## barium strontium yttrium fluoride BaSrY₂F₁₀ (space group C2/m)
PBEsol results
remark: doubtful: the cells may differ in a second way, such as a distortion that only some of them made, so their differences needn't come from the stated change
ΔH_mix relative to SrYF₅ (Immm) and BaYF₅ (Immm): -7.343 meV per atom